rev-vdW-DF2 predicts that HCHO* → HCO* + H* on the Al-terminated D0₂₃ ZrAl3(110) surface has a C-H bond length in the transition state (breaking bond) of 1.83 Å, an imaginary frequency of the transition state (magnitude, rigid slab) of 726 cm-1, a net atomic Bader charges summed over the adsorbate in the transition state of -1.90 e and a ZPVE correction to the forward barrier height of -0.18 eV.
rev-vdW-DF2 gives CH2N* dissociation into HCN* + H* on ScSi(010) (Sc/Si termination, c < a < b setting) a C-H bond length in the transition state (breaking bond) of 1.60 Å, an imaginary frequency of the transition state (magnitude, rigid slab) of 807 cm-1, a net atomic Bader charges summed over the adsorbate in the transition state of -1.34 e and a ZPVE correction to the forward barrier height of -0.16 eV.
rev-vdW-DF2 gives the reaction Ru(EtCp)2* → Ru(cyclo[C(CHCH3)CHCHCHCH])(EtCp)* + H* on Ru(0001) precovered with 3.8 CO per nm² (1.59 nm² cell) a C-H bond length in the transition state (breaking bond) of 1.46 Å, an imaginary frequency of the transition state (magnitude, rigid slab) of 858 cm-1, a net atomic Bader charges summed over the adsorbate in the transition state of 0.10 e and a ZPVE correction to the forward barrier height of -0.16 eV.
rev-vdW-DF2 predicts that the reaction Pt(CH2CHCH2)2* → Pt(CH2CHCH2)(CH2CHCH)* + H* on Si-terminated PtSi(011) (axes b < a < c) precovered with 3.8 CH3 per nm² (1.58 nm² cell) (remark: the barrier may be too high, as the path starts above the reactants' lowest state; the layer rearranges into a higher form than its reference, and a lower one may exist; the barrier may be too low, as DFT didn't follow the whole path) has a C-H bond length in the transition state (breaking bond) of 1.65 Å, an imaginary frequency of the transition state (magnitude, rigid slab) of 524 cm-1, a net atomic Bader charges summed over the adsorbate in the transition state of -1.52 e and a ZPVE correction to the forward barrier height of -0.16 eV.
rev-vdW-DF2 gives the reaction (CH3)2NNH2* → CH3N(CH2)NH2* + H* on Mo(110) precovered with 2.9 (CH3)3CN per nm² (1.75 nm² cell) a C-H bond length in the transition state (breaking bond) of 1.41 Å, an imaginary frequency of the transition state (magnitude, rigid slab) of 1061 cm-1, a net atomic Bader charges summed over the adsorbate in the transition state of -0.32 e and a ZPVE correction to the forward barrier height of -0.13 eV.
rev-vdW-DF2 gives the reaction Ti(CH3CH(CH3)O)4* → Ti(CH3CH(CH3)O)3(CH3C(CH3)O)* + H* on Si-terminated C54-TiSi2(111) precovered with 7.7 Cl per nm² (1.82 nm² cell) (remark: the surface itself rearranges; the layer rearranges into a higher form than its reference, and a lower one may exist; may include a further rebuilding of the surface) a C-H bond length in the transition state (breaking bond) of 1.84 Å, an imaginary frequency of the transition state (magnitude, rigid slab) of 470 cm-1, a net atomic Bader charges summed over the adsorbate in the transition state of -0.50 e and a ZPVE correction to the forward barrier height of -0.14 eV.
rev-vdW-DF2 gives the reaction Hf(CH3)2Cp2* → Hf(CH2)(CH3)Cp2* + H* on Si-terminated HfSi(210) (axes b < c < a) a C-H bond length in the transition state (breaking bond) of 1.70 Å, an imaginary frequency of the transition state (magnitude, rigid slab) of 1055 cm-1, a net atomic Bader charges summed over the adsorbate in the transition state of -0.60 e and a ZPVE correction to the forward barrier height of -0.17 eV.
rev-vdW-DF2 gives the elementary step CH3CH2I(ad) → CH3CHI(ad) + H(ad) on acac-modified Ir(111) (ligand density 3.1 nm⁻²) (1.61 nm² cell, acac: acetylacetonate) (remark: the layer has a lower arrangement that the search missed; the layer rearranges into a higher form than its reference, and a lower one may exist; the search may have missed a lower arrangement of the layer) a C-H bond length in the transition state (breaking bond) of 1.32 Å, an imaginary frequency of the transition state (magnitude, rigid slab) of 443 cm-1, a net atomic Bader charges summed over the adsorbate in the transition state of 0.16 e and a ZPVE correction to the forward barrier height of -0.15 eV.
rev-vdW-DF2 gives the elementary step CHCHCH* + * → CHCHC* + H* on Mo5Si3(110) with Si termination (remark: the barrier may be too low, as DFT didn't follow the whole path; the barrier may be far too high, as the path may not begin at the reactant's lowest pose) a C-H bond length in the transition state (breaking bond) of 1.72 Å, an imaginary frequency of the transition state (magnitude, rigid slab) of 828 cm-1, a net atomic Bader charges summed over the adsorbate in the transition state of -2.09 e and a ZPVE correction to the forward barrier height of -0.18 eV.
rev-vdW-DF2 gives the surface dissociation step CH3NCH2* + * → CH3NCH* + H* on Co/Si-terminated CoSi2(110) a C-H bond length in the transition state (breaking bond) of 1.52 Å, an imaginary frequency of the transition state (magnitude, rigid slab) of 710 cm-1, a net atomic Bader charges summed over the adsorbate in the transition state of -1.21 e and a ZPVE correction to the forward barrier height of -0.16 eV.
rev-vdW-DF2 gives the elementary step CH3CCH3* + * → CH3CCH2* + H* on Ni2Al3(10-11) with Al termination a C-H bond length in the transition state (breaking bond) of 1.75 Å, an imaginary frequency of the transition state (magnitude, rigid slab) of 733 cm-1, a net atomic Bader charges summed over the adsorbate in the transition state of -1.54 e and a ZPVE correction to the forward barrier height of -0.16 eV.
rev-vdW-DF2 gives the reaction Rh(acac)(cod)* → Rh(cyclo[CCH2CH2CHCHCH2CH2CH])(acac)* + H* on Rh(211) precovered with 7.9 NH per nm² (1.78 nm² cell, acac: acetylacetonate, cod: 1,5-cyclooctadiene) (remark: the surface itself rearranges; the layer rearranges into a higher form than its reference, and a lower one may exist) a C-H bond length in the transition state (breaking bond) of 1.43 Å, an imaginary frequency of the transition state (magnitude, rigid slab) of 539 cm-1, a net atomic Bader charges summed over the adsorbate in the transition state of -0.29 e and a ZPVE correction to the forward barrier height of -0.20 eV.
rev-vdW-DF2 predicts that the reaction CH4* → CH3* + H* on Al-terminated γ-TiAl(110) precovered with 10.2 CH3 per nm² (1.37 nm² cell) (remark: the layer has a lower arrangement that the search missed; the surface itself rearranges; counts from the reactant's rearranged layer; may include a further rebuilding of the surface) has a C-H bond length in the transition state (breaking bond) of 1.52 Å, an imaginary frequency of the transition state (magnitude, rigid slab) of 1466 cm-1, a net atomic Bader charges summed over the adsorbate in the transition state of -0.69 e and a ZPVE correction to the forward barrier height of -0.10 eV.